Computed values

We ran DFT (r2SCAN) on an O atom (bonded to 1 Ga and 2 Zn; to 1 Ga and 3 Zn without the defect; 2.79 Å from the defect) at an O vacancy holding one H (charge -1; as H on metal; the missing O was bonded to 1 Ga and 3 Zn; nearest metals Zn at 2.0 Å, Ga at 2.2 Å, Zn at 2.5 Å, Zn at 2.5 Å and Zn at 2.7 Å) in amorphous InGaZnO4 of low density (5.53 g/cm³) (remark: not checked against measurements; a learned potential made the glass; it may ionize in a larger cell; metals trap two of the electrons, and in HSE06 such forms are almost never as stable as charge +1; without the cell's charged background, about 0.2 eV higher per unit of positive charge; with the core hole its sign may differ) and found that its initial-state O 1s binding energy relative to the average for oxygen in the defect-free film is -0.83 eV and its initial-state ΔBE(O 1s) vs. the same atom without the defect is -0.36 eV.

When a Zn atom (bonded to 5 O; 3.78 Å from the defect) at interstitial H (charge +1; as a hydroxyl; nearest metals Ga at 2.3 Å, Zn at 2.5 Å, In at 2.6 Å, In at 2.9 Å and Ga at 2.9 Å) in amorphous multicomponent oxide with In, Ga and Zn cations in a mole ratio of 1:3:6 is calculated with DFT (r2SCAN) (remark: not checked against measurements; a learned potential made the glass; without the cell's charged background, about 0.2 eV higher per unit of positive charge; with the core hole its sign may differ), the initial-state Zn 1s binding energy relative to the average for zinc in the defect-free film is -0.51 eV and the initial-state ΔBE(Zn 1s) vs. the same atom without the defect is -0.10 eV.

We ran ωB97M-V/SMD//B3LYP-D4 on the aqueous Si(CH3)(NH2)2-NHSiH3 + HF reaction (Si–N cleavage, SiCN cluster model) (3 extra explicit H2O, [etchant] = 1 M, associative pathway) (remark: this method missed its lab check) and found that its electronic energy ΔE of the prereaction complex referenced to the free reactants is -63.8 kJ/mol, its TS1 electronic energy relative to the free reactants (Si-O bond forms) is -41.4 kJ/mol, its electronic energy of the first intermediate (adduct) relative to the separated reactants is -64.2 kJ/mol, its electronic energy of TS2 (2 H transfers) relative to the separated reactants is -42.1 kJ/mol, its INT2 (adduct) electronic energy relative to infinitely separated reactants is -69.3 kJ/mol and its electronic energy of the third transition state (2 hydrogen transfers) with respect to the isolated reactants is -56.9 kJ/mol.

We ran DFT (r2SCAN) on Hf2Ni (#140) (r2SCAN-relaxed structure) and found that its specific Sharvin conductance, (001) plane is 0.289 ×10¹⁵ S/m², its specific Sharvin conductance, (100) plane is 0.244 ×10¹⁵ S/m², its specific Sharvin conductance, (110) plane is 0.227 ×10¹⁵ S/m², its specific Sharvin conductance, (101) plane is 0.275 ×10¹⁵ S/m² and its specific Sharvin conductance, (111) plane is 0.264 ×10¹⁵ S/m².

When the aqueous cleavage of the Si-O bond of Si(OH)-O at a bridgehead of the cage Si(OSiH2O)3SiH (a cluster model of SiO2) by HF with H3O⁺ (associative mechanism, 3 additional explicit waters, preformed etchant complex at 1 mol/L) is calculated with r2SCAN-D4/SMD//B3LYP-D4 (remark: this method missed its lab check; the change with temperature is unreliable), the log10(k_Eyring/s⁻¹) per bond at 80 °C with 1 mol/L pre-associated etchant is 0.8.

When an O atom (bonded to 3 Al at 1.78 to 2.00 Å; 6.4 Å from the defect's centre; 5.0 Å into the amorphous Al2O3 from the interface at the Ga face (0001) of Al0.25Ga0.75N) at an O vacancy (charge +1; spin moment 1 μB; 3.2 Å into the amorphous Al2O3 from the interface at the N face (000-1) of Al0.25Ga0.75N) in a stack of Al2O3/Al0.25Ga0.75N(0001) stack is calculated with r2SCAN ΔSCF on HSE06 geometries (remark: atoms' shifts narrowly missed their lab check; one small model of the interface; the glass has partly ordered; the mean of any spin-split line), the O 1s core-level shift (CLS) referenced to the same atom in the defect-free cell is 0.22 eV.

When the reaction CCHCHC* → CHCHC* + C* on Mo/Si-terminated tetragonal MoSi2(110) is calculated with rev-vdW-DF2 (remark: the surface itself rearranges; a much lower path may exist), the breaking C–C bond length in the transition state is 1.96 Å, the rigid-slab imaginary frequency at the first-order saddle point, given as a positive number is 325 cm-1, the q_Bader(ads) at the TS is -4.04 e and the ΔZPE‡ (forward) is -0.10 eV.

When MoI2(a) → MoI(a) + I(a) on the Mo(110) surface with a preadsorbed nitrogen density of 10.7 atoms/nm² (simulation cell of 1.12 nm² in the surface plane) is calculated with RPBE//rev-vdW-DF2 (remark: this method puts whole depositions too far uphill; the surface itself rearranges; the layer rearranges into a lower form than its reference; the layer has a lower arrangement that the search missed), the reaction energy at infinite separation of the adsorbed species is -0.06 eV.

When the product complex (PC) for the ligand exchange WOCl4(g) + AlH3(g) → WH(O)Cl3(g) + AlH2Cl(g) (singlet spin state) is calculated with ωB97M-V//ωB97X-D3(BJ) (remark: not checked against measurements), the H_rel (298 K, separated reactants as zero) is -176.7 kJ/mol.

We ran PBE0-D3(BJ)//ωB97X-D3(BJ) on the gas-phase dissociative ionization e⁻ + IrMe(CO)2 → Ir(CO)2⁺ + CH3 + 2 e⁻ (remark: not checked against measurements; a ground state's spin is unsure) and found that its thermochemical onset at 0 K is 10.84 eV.

We ran hybrid DFT (HSE06) on the Sn_Si-O_i associate in alpha-quartz silica (#154) (Q = +2, S = 1, ~C1) (remark: such values missed their lab check; not corrected for spin contamination; values under 150 MHz may be the supercell's) and found that its axial ZFS DSS from the spin-spin interaction alone is 59592 MHz and its unsigned ZFS E value (electron spin dipolar term only) is 122 MHz.

We ran DD-RSH-CAM on the point defect F_i in h-boron nitride (#194) and found that its minimum F–B interatomic distance in charge state +1 is 1.39 Å, its minimum F–B interatomic distance in charge state 0 is 1.43 Å and its minimum F–B interatomic distance in charge state -1 is 1.40 Å.

We ran DFT (r2SCAN) on layered hexagonal AlN alloyed with Be and Hf (16.7% and 16.7% of the cation sublattice, respectively), flat layers imposed (fully relaxed, single Al32Be8Hf8N48 SQS) (remark: not checked against measurements) and found that its lattice parameter a is 3.310 Å and its c lattice parameter is 4.329 Å.

We ran scalar-relativistic r2SCAN on an isolated neutral Cl–Cd atom pair (in the lowest electronic state located) (remark: the basis may hold a barely bound electron too tightly) and found that its HOMO level at 0.45 Å separation is -0.54 eV.

When the recoil ejection of SiCl from the surface of H-terminated Si(100)-(2×1) (initially one H per dimer atom) with 5.1 H atoms per nm² replaced by Cl (single trajectory, recoil energy 9.554 eV, whole SiCl group kicked along the outward surface normal, 3 Si–Si bonds to the surface, group's Si atom 1.93 Å below the topmost atom, 1.18 nm² cell, 0 K) is calculated with r2SCAN molecular dynamics, the SiCl kinetic energy perpendicular to the surface at 121.74 fs is 0.69 eV and the SiCl kinetic energy perpendicular to the surface at 161.34 fs is 0.45 eV.

We ran r2SCAN+rVV10 on the reaction Zr(CH3)3* + F* + CH4(g) → Zr(CH3)4* + HF(g) at a top Zr atom (originally bonded to 6 F) on (-111) surface of β-ZrF4 (lateral cell area of 1.80 nm²) (remark: not checked against measurements) and found that its energy change on ligand uptake is 3.87 eV.

When an isolated neutral Tc–Te atom pair (lowest state found, E_int/Vnn, with Vnn the nuclear repulsion energy) is calculated with scalar-relativistic r2SCAN (remark: not checked against measurements), the screening function of the repulsive pair potential at 0.8 Å is 0.0156, the screening function of the repulsive pair potential at 0.9 Å is 0.0111 and the screening function of the repulsive pair potential at 1 Å is 0.00802.

When C on O's site next to In on Hf's site in monoclinic HfO2 (P21/c) (charge +3, at a 3-fold site of O, C1 symmetry) is calculated with DFT (r2SCAN) (remark: the structure may be metastable in r2SCAN), the mean C–O distance (defect C to 3 O neighbours) is 1.421 Å and the net spin magnetic moment is 0 μ_B.

When the Si_Al-V_O associate in corundum (aluminum oxide) (charge 0, spin 1/2, about C1 symmetry, nucleus: O with 3 Al at 1.81 to 1.90 Å, 2.2 Å from the atom with the most spin) is calculated with hybrid DFT (HSE06) (remark: this charge is never the stable one), the ¹⁷O isotropic hyperfine coupling constant is -47.2 MHz, the A_dip(¹⁷O) (A∥ = A_iso + 2A_dip) is -6.83 MHz, the ¹⁷O quadrupolar coupling constant CQ is 2.11 MHz, the quadrupolar asymmetry parameter ηQ is 0.51, the Voronoi spin population of the atom is 0.044 electrons and the spin-up minus spin-down s occupation in the atom's PAW sphere is 0.005 electrons.

We ran r2SCAN+rVV10 on one H2O molecule in amorphous Si36O75H6 cell representing SiO2 with one OH per six silicon atoms (transition state at a single cell's bottleneck: centre to nearest atom of the empty glass 2.25 Å, ring composition 7 Si and 7 O, shortest guest–glass separation H···O 1.62 Å) (remark: the glass is a bond-switching model; a lower path may be missing) and found that its 7th highest harmonic vibrational wavenumber of the guest in the rigid glass is 390 cm-1 and its 8th highest harmonic vibrational wavenumber of the guest in the rigid glass is 300 cm-1.

When an In atom (bonded to 5 O; 2.68 Å from the defect) at interstitial H (charge -1; as H on metal; nearest metals Zn at 1.7 Å, Zn at 1.7 Å, In at 2.7 Å, In at 3.2 Å and Zn at 3.4 Å) in amorphous multicomponent oxide with In, Ga and Zn cations in a mole ratio of 2:1:2 is calculated with DFT (r2SCAN) (remark: not checked against measurements; a learned potential made the glass; usually not the lowest form at this charge; without the cell's charged background, about 0.2 eV higher per unit of positive charge; with the core hole its sign may differ), the initial-state In 1s binding energy relative to the average for indium in the defect-free film is 0.20 eV and the initial-state ΔBE(In 1s) vs. the same atom without the defect is 0.01 eV.

When the gas-phase dissociative ionization e⁻ + Ta(O)H → TaH + O⁺ + 2 e⁻ is calculated with PBE0-D3(BJ)//ωB97X-D3(BJ) (remark: not checked against measurements; includes a large, rough spin-orbit shift; a ground state's spin is unsure), the thermochemical onset at 0 K is 21.94 eV.

When an In atom (bonded to 6 O at 2.08 to 2.39 Å) in amorphous multicomponent oxide with In, Ga and Zn cations in a mole ratio of 10:1:1 (non-defective cell, melt-quench realization 4) is calculated with DFT (r2SCAN) (remark: such values missed their lab check, which had only other elements; a learned potential made the glass), the C_Q(¹¹⁵In) is 277 MHz and the ηQ is 0.67.

We ran r2SCAN+rVV10 on the reaction Si-Si + H2O → Si-OH + H-Si of one molecule with one Si-Si bond in silicon-rich hydrogenated amorphous silicon nitride (SiN:H) with 13% H (modelled as Si52N56H16) (at one 2.5 Å bond picked as typical, with the attacked Si bonded to 3 N and 1 Si, and the leaving Si to 3 N and 1 Si at angles of 81°, 109° and 133° to the bond, with the molecule beside it, before it reacts) (remark: the glass is a bond-switching model) and found that its Bader charge on the attacked Si atom is 2.16 e, its net Bader charge on the departing Si is 2.36 e, its net Bader charge on the reacting molecule's O is -1.28 e and its QTAIM charge of the transferred H atom is 0.63 e.